Calculated properties

Q: What does r2SCAN give for diffusion of carbon along the Σ3 (111)[1-10] symmetrical tilt grain boundary in body-centered cubic molybdenum (remark: this method missed its lab check)?
A: The energy of substitutional C above the most favourable C configuration there is 1.28 eV and the energy of the C interstitial relative to the lowest-energy C configuration there is 0.00 eV.

Q: What does optB88-vdW//rev-vdW-DF2 give for the reaction Al(CH3)3* → Al(CH3)2* + CH3* on Al/Sc-terminated Al3Sc(111) precovered with 8.6 CH3 per nm² (1.16 nm² cell) (remark: the same calculation in rev-vdW-DF2 missed its lab check on clean surfaces' barriers; the barrier may be too high, as the path starts above the reactants' lowest state)?
A: The Ea from the adsorbed reactant is 2.14 eV, the ETS − E(separately adsorbed products) is 0.89 eV and the saddle-point energy with respect to the gaseous reactant is 1.36 eV.

Q: What does r2SCAN give for a Ga atom (bonded to 4 O; 3.07 Å from the defect) at an O vacancy (charge 0; the missing O was bonded to 2 In and 1 Ga; nearest metals Ga at 1.4 Å, In at 2.0 Å, In at 2.0 Å, Ga at 3.1 Å and Zn at 3.1 Å) in reduced-density amorphous InGaZnO4 (ρ = 4.75 g cm⁻³) (remark: such values missed their lab check; a learned potential made the glass; the sign means little, as η is near 1)?
A: The ⁷¹Ga QCC (C_Q) is 16.5 MHz and the quadrupole asymmetry parameter η is 0.90.

Q: What does HSE06-D3(BJ)//r2SCAN+rVV10 give for the etch step (*O)3Si(OH) + HF(g) + HF(g) → (*O)2SiF(OH) + *OH + HF(g) (HF breaking the Si-O back bond, with a second HF as the proton's relay) on α-quartz SiO2(10-10) with 7.6 vicinal silanols per nm² (1.31 nm² cell) (remark: r2SCAN+rVV10 missed its lab check on barriers)?
A: The activation energy Ea with respect to the adsorbed reactant state is 2.00 eV, the ETS (relative to separated reactants) is 0.89 eV and the reverse barrier from an intermediate is 0.37 eV.

Q: What does r2SCAN ΔSCF on r2SCAN+rVV10 geometries give for an F atom (bonded to S, and to Al of the surface) of intact adsorbed SF4 on bare α-Al2O3(0001) (coverage 0.73 per nm²) (remark: not checked against measurements; partly dissociated, with a bond stretched by over 18%; at best metastable, as a reacted form is lower)?
A: The initial-state part of the F 1s shift (relative to F bonded to S in gaseous SF4, 1.66 Å from its heavy neighbour) is 1.75 eV.

Task: estimate the r2SCAN result for the (Zr_Al + N_i) complex in w-AlN (ground-state configuration in each charge state) (remark: not checked against measurements).
Answer: (+/0) level relative to the valence band maximum 1.33 eV, pressure coefficient of the (+1/0) charge transition level with respect to the valence band edge -6 meV/GPa and pressure dependence of the (+1/0) level depth below EC, d(EC − ET)/dP 48 meV/GPa

Task: estimate the optB88-vdW on rev-vdW-DF2 geometries result for an ordered monolayer of the carboxylic acid C12H24O2 (R-COOH → RCOO* + ½ H2, R = undecyl) on adsorbate-free Al(111) surface (remark: this kind of calculation missed its lab check).
Answer: surface coverage that minimizes the energy per molecule (out of 3.63, 4.15 and 4.84) 4.15 molecules/nm²

Q: What does binary-encounter-Bethe (BEB) theory on G0W0 levels//ωB97X-D3(BJ) give for gaseous H2O (name: water) (remark: not checked against measurements)?
A: The 200 eV total electron ionisation (EI) cross-section is 2.13 Å², the 500 eV total electron ionisation (EI) cross-section is 1.33 Å² and the 1000 eV total electron ionisation (EI) cross-section is 0.827 Å².

Q: What does TASK give for V_O–2F complex near the interface of a-HfO2 on a-InGaZnO4 (0.0 Å deep in a-HfO2, measured from interface 1) (remark: one site in one model; a metastable level in HSE06; includes a wider rearrangement of the stack; involves a charge at which the stack's own anions bond to each other; the same calculation in HSE06 missed its lab check)?
A: The ε(+2/+1) − E_VBM, a-InGaZnO4 is 1.11 eV.

Task: estimate the HSE06 on r2SCAN geometries result for an extra Rh atom in densified amorphous SiO2 (averaged over the lowest-energy site in each cell) (remark: not checked against measurements; the glass is a bond-switching model; inside a band).
Answer: (3+/2+) level relative to the valence band maximum -0.14 eV

Task: estimate the RPBE//rev-vdW-DF2 result for SiHI3 adsorbed on Ni-terminated δ-Ni2Si(100) (axes b < a < c) precovered with 15.3 Si per nm² (supercell area of 1.05 nm²) (remark: the same calculation in rev-vdW-DF2 missed its lab check on clean surfaces).
Answer: adsorption energy E_ads (negative = bound) 0.37 eV

Q: What does HSE06 give for Co on Zr's site in monoclinic ZrO2 in P21/c (charge +1, spin 2, about C1 symmetry, nucleus: O with 1 Co at 1.73 Å and 2 Zr at 2.25 to 2.26 Å, 1.73 Å from the atom with the most spin) (remark: a lower, rearranged state exists; the ground state is unsure)?
A: The site-projected net spin of p character (PAW sphere) is 0.276 electrons.

Task: estimate the LAK on r2SCAN geometries result for an In atom (bonded to 5 O; 3.96 Å from the defect) at an O vacancy with one H 4.2 Å away (charge -1; as H on metal; the missing O was bonded to 2 In and 2 Zn; the metals nearest to the vacant site are In at 1.6 Å, Zn at 2.0 Å, Zn at 2.5 Å, In at 3.1 Å and Zn at 3.3 Å) in indium zinc oxide (amorphous, 1 In per 2 Zn) (remark: such values missed their lab check, which had only other elements; a learned potential made the glass; it may ionize in a larger cell; metals trap two of the electrons, and in HSE06 such forms are almost never as stable as charge +1).
Answer: nuclear quadrupole interaction constant C_Q(¹¹⁵In) -229 MHz

Q: What does rev-vdW-DF2 give for the CoCl2/CoSi(100) adsorption system (Co/Si-terminated, 20.5 Co/nm² preadsorbed) (supercell area of 1.17 nm²) (remark: it may split as it lands)?
A: The minimum Co(ads)-Co(surf) bond distance is 2.32 angstrom, the d(Cl_ads–Co_surf), shortest is 2.26 angstrom and the longest cobalt-chlorine bond length in the adsorbate is 2.33 angstrom.

Task: estimate the RPBE + defect scattering theory result for interstitial N next to a vacancy of Al in IrAl in Pm-3m (remark: not checked against measurements; only metastable, as the same atoms are lower as a pair).
Answer: specific residual resistivity (dilute limit) 45.8 μΩ cm per at.%

Task: estimate the transition-state theory on r2SCAN+rVV10 result for one adsorbed titanium atom at a step with a triangular microfacet (B type) on the (111) surface of iridium (remark: this method missed its lab check on barriers; the program warned about an electronic state).
Answer: adatom jump rate per path on the terrace at 25 °C 680000 s⁻¹, adatom jump rate per path on the terrace at 100 °C 1.5e+07 s⁻¹, adatom jump rate per path on the terrace at 250 °C 5.2e+08 s⁻¹ and adatom jump rate per path on the terrace at 400 °C 3.7e+09 s⁻¹

Q: What does r2SCAN+rVV10 give for an unsupported 4-cation-layer slab model of the rutile (P42/mnm) TiO2 (110) surface (2×1 cell, 1 × (O → 2 Cl) on each face, 38 Å² cell) (remark: not checked against measurements)?
A: The ⟨M–O⟩ bond length of 3-coordinated surface O atoms is 1.97 angstrom and the mean net Bader charge of surface O coordinated to 3 metal atoms is -1.20 e.

Q: What does r2SCAN give for a Zn atom (bonded to 4 O; 2.80 Å from the defect) at an O vacancy holding one H (charge +1; as H on metal; the missing O was bonded to 2 In and 2 Zn; nearest metals In at 1.9 Å, Zn at 2.0 Å, Zn at 2.4 Å, In at 2.6 Å and Ga at 3.5 Å) in amorphous In-Ga-Zn oxide (In:Ga:Zn = 5:1:3) (remark: such values missed their lab check; a learned potential made the glass)?
A: The C_Q (e²qQ/h) of ⁶⁷Zn is 24.8 MHz and the quadrupole asymmetry parameter η is 0.48.

Q: What does r2SCAN+rVV10//rev-vdW-DF2 give for H transfer from adsorbed SiHF2 to the Mo/Si-terminated tetragonal MoSi2(110) surface to give SiF2* and H* (remark: the same calculation in rev-vdW-DF2 missed its lab check; the saddle has no imaginary mode on a rigid slab; the saddle is mainly another motion than the bond's breaking)?
A: The Ea from the adsorbed reactant is 0.26 eV.

Q: What does HSE06 give for the (Al_Hf + W_Hf) complex in ordered Hf0.5Zr0.5O2 in Pc (polar orthorhombic phase, Hf and Zr in alternate (001) planes, charge -1, spin 1, about C1 symmetry, nucleus: O with 1 W at 1.98 Å and 2 Zr at 2.03 to 2.12 Å, 1.98 Å from the atom with the most spin)?
A: The ¹⁷O Fermi contact term is 1.40 MHz, the anisotropic ¹⁷O hyperfine coupling constant b (A∥ = a + 2b) is -2.79 MHz, the ¹⁷O nuclear quadrupole coupling e²Qq/h is -2.46 MHz, the η is 0.51, the ∫(ρ↑ − ρ↓) dV over the atom's Voronoi cell is 0.070 electrons and the site-projected net spin of p character (PAW sphere) is 0.019 electrons.

Q: What does r2SCAN+rVV10 on rescaled PBEsol geometries give for adsorbed atomic N on the (110) surface of RuAl in Pm-3m (unreconstructed, with the step along [1-11], on the vicinal (5 4 -1) surface with terraces 10.9 Å wide, one N per 10.3 Å of step, with N at the step, bonded to 1 Ru of the terrace, 1 Ru of the step's edge, 1 Ru of the step's foot and 1 Al of the step's foot) (remark: not checked against measurements; run without spin, though a magnetic state may lie lower)?
A: The relative energy ΔE with respect to the most favorable terrace site is -0.23 eV.

Task: estimate the r2SCAN+rVV10 on rescaled rev-vdW-DF2 geometries result for outward migration of atomic nitrogen at the aluminum-terminated (100) surface of NiAl (most weakly bound atom of a 10.6 atoms/nm² N adlayer (7 per cell), the rest remaining adsorbed, from its most stable site at a depth of 2.15–4.3 Å to its most stable subsurface site within 2.15 Å of the surface) (remark: not checked against measurements; not the effective barrier, as the route passes a lower minimum that would trap the atom).
Answer: saddle-point energy relative to the initial site, ZPE not included 2.64 eV

Q: What does HSE06 give for a Ga vacancy near the interface of Al2SiO5 on GaN(0001) (3.5 Å into the GaN from interface 1, the Ga face, (0001), of GaN against Al2SiO5) (remark: one site in one model; a metastable level; includes a wider rearrangement of the stack; this method missed its lab check)?
A: The thermodynamic charge-state transition energy (+1/0) from the valence band top of GaN is 2.31 eV.

Q: What does G0W0 from r2SCAN + r2SCAN+rVV10 relaxation energies give for a Pt_Bi center in alpha-Bi2Te3 (remark: spin-orbit coupling matters here, and is left out; less sure for a partly filled d or f shell; a charge may not be stable; not converged with the cell's size; not checked against measurements)?
A: The (+/0) level relative to the valence band maximum is 0.64 eV and the (0/-) level relative to the valence band maximum is 0.65 eV.